Computed values

transition-state theory on r²SCAN+rVV10 gives bis(ethylcyclopentadienyl)ruthenium adsorbed on a full inhibitor layer of HCOOH (bound by HCOOH + OH* → CHO2* + H2O; 1.4 per nm²), less one molecule per cell, on SiOCH model surface of methylated a-SiO₂ (2.8 Si-CH₃/nm², 1.4 OH/nm²) (1.45 nm² surface unit cell) (remark: not checked against measurements; one patch of a glass that a learned potential made; the slab may have a lower form; with estimated vibrations) an activation energy for molecular desorption from the Arrhenius equation at 250 °C of 0.55 eV, a log10 A (s⁻¹), molecular desorption, 250 °C of 18.2, a log10 of the rate coefficient for molecular desorption in s⁻¹ at 150 °C of 11.7 and a log10 of the rate coefficient for molecular desorption in s⁻¹ at 250 °C of 13.0. r²SCAN predicts that an O atom (bonded to 1 In and 2 Ga; 3.72 Å from the defect) at an O vacancy (charge 0; the missing O was bonded to 3 Ga; nearest metals Ga at 1.4 Å, Ga at 1.5 Å, Ga at 2.3 Å, Ga at 2.7 Å and Ga at 3.4 Å) in amorphous indium gallium oxide with an atomic In:Ga ratio of 1:5 (remark: not checked against measurements; a learned potential made the glass; includes a lasting rearrangement of the glass; with the core hole its sign may differ) has an O 1s binding energy shift in the initial-state approximation, relative to the O mean in the pristine film of -0.38 eV and an initial-state O 1s core-level binding energy shift relative to the same atom in the defect-free structure of -0.03 eV. HSE06 gives V_O–N complex near the a-HfO₂/a-In₃GaZn₂O₈ interface (0.5 angstroms inside the In₃GaZn₂O₈ (amorphous) from interface 2) (remark: one site in one model; the defect moves or rebonds away from this site; a lower structure may be missing; includes a wider rearrangement of the stack; not checked against measurements) an E_b(N) at constant q = +2 (vs. free N atom, E_b > 0 means bound) of 1.58 eV, a binding energy with respect to atomic N (positive = exothermic binding) at E_F = E_V of amorphous In₃GaZn₂O₈ of 2.62 eV, an energy released on binding a free N atom, with the Fermi level at mid-gap of amorphous In₃GaZn₂O₈ of 1.58 eV and a detachment energy of nitrogen as a free atom when the Fermi level lies at the conduction band edge of amorphous In₃GaZn₂O₈ of 2.74 eV. HSE06 on r²SCAN geometries predicts that an O atom (bonded to 3 Zn; 2.86 Å from the defect) at an O vacancy holding one H (charge +1; as H on metal; the missing O was bonded to 4 Zn; nearest metals Zn at 2.0 Å, Zn at 2.1 Å, Zn at 2.2 Å, Zn at 2.6 Å and Zn at 3.6 Å) in amorphous In-Zn oxide (In:Zn = 1:5) (remark: such values missed their lab check; a learned potential made the glass; includes a lasting rearrangement of the glass) has a NQCC C_Q for ¹⁷O of 2.98 MHz. r²SCAN gives a Zn atom (bonded to 4 O; 3.95 Å from the defect) at interstitial H (charge +1; as a hydroxyl; nearest metals Zn at 2.6 Å, In at 2.6 Å, In at 2.8 Å, Zn at 2.8 Å and Ga at 3.0 Å) in amorphous oxide with a metal composition of In:Ga:Zn = 1:1:2 (remark: such values missed their lab check; a learned potential made the glass) a ⁶⁷Zn C_Q of -8.9 MHz and an EFG asymmetry parameter η of 0.46. r²SCAN ΔSCF on r²SCAN+rVV10 geometries predicts that a Cl atom (bonded to 2 Hf of the surface) of reacted TiCl4 (split into Cl3Ti (on Hf and O) and Cl (on Hf)) on bare (001) surface of monoclinic HfO₂ (surface concentration Γ = 0.95 nm⁻²) (remark: not checked against measurements; the surface is metastable, as it has a lower form; other products may be lower) has a ΔBE(Cl 2p3/2) vs. Cl bonded to Ti in TiCl₄(g) of -2.31 eV, a Cl 2p3/2 XPS shift due to initial-state effects, relative to Ti-bound Cl in TiCl₄ vapor of -1.28 eV and a Cl 2p3/2 BE shift due to final-state effects, referenced to Cl bound to Ti in TiCl₄ vapor of -1.03 eV. RPBE//r²SCAN+rVV10 predicts that the etch step *Mo + *OH + HBr(g) → *Mo-Br + H2O(g) (HBr turning OH into H2O; once the site has reacted with 1 HBr) on Mo(110), with half a layer of O in threefold hollows (2×1) (surface unit cell of 1.12 nm²) (remark: not checked against measurements) has an E_ads before reaction (negative = bound) of 0.13 eV, a ΔE (separated reactants → separated products) of -0.73 eV and a reaction energy from the separated reactants to the separated products, at the best site found of -0.90 eV. r²SCAN predicts that interstitial B in rock-salt ZrN (space group Fm-3m) (in the lowest form on its migration path) (remark: a rival form or path lies close; not checked against measurements) has a lowest eigenvalue of the elastic dipole tensor (positive for lattice expansion) of 13.3 eV, a second-largest principal component of the elastic dipole tensor (positive if the defect expands the lattice) of 26.8 eV and a maximum eigenvalue of the elastic dipole tensor P_ij (positive = expansive) of 26.8 eV. rev-vdW-DF2 predicts that atomic O adsorbed on Al/Sc-terminated Al3Sc(111) (remark: this method missed its lab check) has a ΔE_f [H₂O(g)/H₂(g) reference] of -2.20 eV. transition-state theory on rev-vdW-DF2//r²SCAN+rVV10 gives the reaction Hf(NMe2)4 → Hf(NMe2)3* + NMe2* (Hf(NMe2)4 = tetrakis(dimethylamido)hafnium) at a full inhibitor layer of diethyl sulfide (bound by Et2S → C4H9S* + ½ H2; 2.7 per nm²) on clean Cu(111) (supercell area 1.48 nm², p_gas = 10 Pa) (remark: not checked against measurements; a product has no bond to the surface, and might desorb; from a constrained structure, not a true saddle; the inhibitors move aside, over an unknown barrier; the product can fall back, so it assumes a further step that takes 1 s; with estimated vibrations) a log10 of the net rate per site in s⁻¹ at 150 °C, ignoring competing reactions of -24.1, a log10 of the net rate per site in s⁻¹ at 250 °C, ignoring competing reactions of -23.0 and a log10 of the net rate per site in s⁻¹ at 350 °C, ignoring competing reactions of -22.3. PBEsol on rescaled r²SCAN geometries predicts that interstitial H in HfC (space group Fm-3m) (most stable site, H next to 1 C, H taken from H2 gas) (remark: not checked against measurements) has a heat of solution without zero-point correction of 0.72 eV and an impurity solution energy after r2SCAN zero-point correction of 0.89 eV. LAK on r²SCAN geometries predicts that F-substituted InGaZnO₄ (R3m, 2.78% of the O sublattice, 1.4×10²¹ cm⁻³) (crystal with Ga and Zn in separate layers, periodic array of neutral dopants, site beside 1 Ga and 3 Zn, at the undoped r2SCAN lattice, site symmetry m, no spin-orbit coupling) (remark: the same calculation in HSE06 missed its lab check; another form is close in energy, and other methods may prefer it) has a c-axis electron conductivity mass of the pristine host under equivalent rigid-band n-type doping of 0.518 m₀ and a m_opt,⊥c (undoped host, RBA, matched electron concentration) of 0.444 m₀.